Computed values

| crystal | symmetry | theory | result |
|---|---|---|---|
| hexagonal SrAl2Si2 | P63/mmc | r2SCAN meta-GGA | nearest-neighbour Al–Si distance 2.52 Å; nearest-neighbour Sr–Si distance 3.19 Å |
| tetragonal ZrRh5As | P4/mmm | r2SCAN meta-GGA | g(EF) 0.64 per eV per atom |